Computed values

Formula & Case & Theory & Remark & ΔE$_{onset}$ (O K-edge XAS, relative to the same atom without the defect) [eV] & O K-edge NEXAFS centroid shift referenced to the same atom without the defect [eV] \\
\hline
amorphous phase of InGaZnO$_4$ (3 K/ps quench) & O atom (of a hydroxyl; neighbours In at 2.14 Å (which has 5 O), In at 2.25 Å (5 O); H at 0.979 Å; 0.98 Å from the defect) at interstitial H (charge +1; as a hydroxyl; nearest metals In at 2.6 Å, In at 2.6 Å, In at 2.6 Å, Zn at 2.7 Å and Zn at 3.0 Å) & r2SCAN with a full core hole & such values missed their lab check; a learned potential made the glass & 1.51 & 0.72 \\